First-principles data

1. Zn2SeTe [Cm]: Stillinger-Weber (force field) total-energy difference E − E(ordered P3m1) -5.169 meV atom⁻¹